Simulation summary

compound & space group & theory & remark & ΔE$_f$ [eV/atom] \\
\hline
InBN$_2$ & #156 & r2SCAN meta-GGA & - & 0.07 \\
Ag$_2$Ir$_5$ & #139 & r2SCAN+rVV10 & - & 0.13 \\
CaRhFeGe2 & I-4m2 & PET-OMat-S (machine-learned potential) & - & -0.54 \\
CaCd$_2$SSe$_2$ & #44 & BEEF-vdW & - & -1.05 \\
Pt$_2$Ni$_3$CoAl$_6$ & #38 & GGA-PBEsol & - & -0.73 \\
Ag₂IrI₆ & #148 & r2SCAN+D3(BJ)-ATM & - & -0.44 \\
SnGe$_9$Si$_2$ & #115 & vdW-DF-cx & doubtful: it includes the strain energy of another functional's geometry & 0.04 \\
Au$_3$Hg$_2$In$_3$Se$_8$ & #81 & SCAN & doubtful: it includes the strain energy of another functional's geometry & -0.29 \\